Computed values

Si-terminated fluorite NiSi2(111) with one adsorbed S atom per cell, cut with its top layer 0.78 Å above the next (Ni) layer, 151 Å² surface cell
functional: DFT-r2SCAN
average Ni-S bonding distance, added atoms to substrate atoms: 2.30 Å
average Si-S bonding distance, added atoms to substrate atoms: 2.32 Å